β-Si3N4 (P63/m), Si on N's site next to interstitial H, on the N site with 3 Si neighbours at a mean 1.74 Å, net spin 1 μB at charge -1 and 0 μB at charge -2, in a metastable form at charge -1 | DD-r²SCAN (remark: one charge is never the lowest (negative U); the pair isn't bound at some charges; such values missed their lab check) | E$_{em}$ for electron capture at q = -1 (vertical, if radiative): 1.42 eV | vertical absorption energy for exciting an electron from the defect at charge -2 to the conduction band: 4.01 eV | vertical luminescence energy for valence-band hole capture, initial defect charge -2: 2.94 eV | Franck-Condon photoionization energy for hole release from charge -1: 5.53 eV
anatase (TiO$_{2}$), Sc-for-Ti substitution, net spin 1 μB at charge 0 and 0 μB at charge -1 | r²SCAN + one-dimensional multiphonon theory with HSE06 coupling (remark: the same atoms are lower as another defect; the host also self-traps holes; from an extrapolated curve; such values missed their lab check badly, and real capture can be far faster) | direct nonradiative multiphonon hole capture cross section at room temperature, initial charge state -1: 1.8e-16 cm²
bare β-Ga2O3(010), reacted H2S (split into SH (on Ga) and H (on O)), coverage 0.73 per nm² | r²SCAN on r²SCAN+rVV10 geometries (remark: the surface is metastable, as it has a lower form; other products may be lower) | ΔE$_{vac}$ relative to the adsorbate-free surface: -0.32 eV
hydroxylated α-cristobalite SiO$_{2}$(101) (single silanols, 4.9 OH/nm²), band of the bend of OH bonded to Si (mixed with the Si-O stretch of OH bonded to Si; motion of the slab's own bonds; one mode per cell) at the reacting site before the step O-H* + SiH2I2 → O-SiH2I* + HI, 1.6 nm² cell | rev-vdW-DF2 (remark: not checked against measurements) | IR intensity per cell from the dynamic dipole normal to the surface: 11 km/mol